DFT results

Compound & Symmetry & Theory & Superconducting critical temperature T_c (anisotropic Migdal–Eliashberg) [K] \\
\hline
ZrTiAs & I4/mmm, tetragonal & anisotropic Eliashberg theory in PBEsol & 0.0 \\
Ag5GaO2 & P-3m1 & anisotropic Eliashberg theory in PBEsol & 0.0 \\
ZrGeSb & P4/nmm, tetragonal & anisotropic Eliashberg theory in PBEsol & 0.0 \\
Ta₂ReB₂ & P4/mbm, tetragonal & anisotropic Eliashberg theory in PBEsol & 0.7 \\
NaYPt₂As₂ & P6₃/mmc, hexagonal & anisotropic Eliashberg theory in PBEsol & 6.4 \\
YScCo₄Si₂B₂ & P4/mmm, tetragonal & anisotropic Eliashberg theory in PBEsol & 0.0 \\
ScNb₃In₂C₂ & P3m1, trigonal & anisotropic Eliashberg theory in PBEsol & 0.0 \\
perovskite-type ScRh₃B & - & anisotropic Eliashberg theory in PBEsol & 0.0 \\